Computed values

When a Ga atom (bonded to 4 O; 3.06 Å from the defect) at an O vacancy holding two H (charge +2; as one H on metal and a hydroxyl; the missing O was bonded to 2 Ga and 1 Zn; nearest metals Ga at 1.8 Å, Ga at 2.1 Å, Zn at 2.5 Å, Ga at 2.9 Å and Ga at 3.1 Å) in amorphous Ga-Zn-O with Ga:Zn = 5:1 is calculated with LAK on r²SCAN geometries (remark: such values missed their lab check; a learned potential made the glass), the C_Q(⁷¹Ga) is -8.4 MHz.
When a Ga atom (bonded to 4 O; 2.62 Å from the defect) at an O vacancy holding two H (charge 0; as two H on metals; the missing O was bonded to 3 Ga; nearest metals Ga at 1.9 Å, Ga at 2.0 Å, Ga at 2.1 Å, Ga at 3.7 Å and Ga at 3.9 Å) in amorphous In-Ga-O with In:Ga = 1:5 is calculated with HSE06 on r²SCAN geometries (remark: such values missed their lab check; a learned potential made the glass), the C_Q(⁷¹Ga) is 23.8 MHz.
When a Ga atom (bonded to 4 O and 1 H; to 5 O without the defect; 1.81 Å from the defect) at an O vacancy holding one H (charge +1; as H on metal; the missing O was bonded to 3 Ga; nearest metals Ga at 1.7 Å, Ga at 1.9 Å, Ga at 2.3 Å, Ga at 3.0 Å and Ga at 3.7 Å) in amorphous Ga2O3 (a-Ga2O3) is calculated with HSE06 on r²SCAN geometries (remark: such values missed their lab check; a learned potential made the glass), the C_Q(⁷¹Ga) is -15.8 MHz.
We ran LAK on r²SCAN geometries on a Ga atom (bonded to 4 O; 3.73 Å from the defect) at an O vacancy holding one H (charge -1; as H on metal; the missing O was bonded to 3 Ga; nearest metals Ga at 1.2 Å, Ga at 1.8 Å, Ga at 2.8 Å, Ga at 2.9 Å and Zn at 3.5 Å) in amorphous Ga-Zn oxide (Ga:Zn = 2:1) (remark: such values missed their lab check; a learned potential made the glass; metals trap two of the electrons; the sign means little, as η is near 1) and found that its C_Q(⁷¹Ga) is 11.3 MHz.